crystal  case  method  remark  result
reaction MoCp2* → Mo(cyclo[CCHCHCHCH])(Cp)* + H* on Mo/N-terminated β-Mo2N(001)  -  harmonic transition-state theory on r2SCAN+rVV10//rev-vdW-DF2  the same calculation in rev-vdW-DF2 missed its lab check on barriers  log10 of the rate constant of the forward reaction in s⁻¹ at 200 °C 12.2; log10 of the rate constant of the forward reaction in s⁻¹ at 300 °C 12.3; log10 of the rate constant of the forward reaction in s⁻¹ at 400 °C 12.3; 300 °C reverse rate constant per site at unit coverages, log10(k/s⁻¹) 6.0
the reaction Ru(tmm)(CO)3* + O* → Ru(CH2C(CH)CH2)(CO)3* + OH* on Ru(0001)  tmm: trimethylenemethane  harmonic transition-state theory on RPBE//rev-vdW-DF2  -  200 °C forward rate constant per site at unit coverages, log10(k/s⁻¹) -3.6; 300 °C forward rate constant per site at unit coverages, log10(k/s⁻¹) -0.8; 400 °C forward rate constant per site at unit coverages, log10(k/s⁻¹) 1.3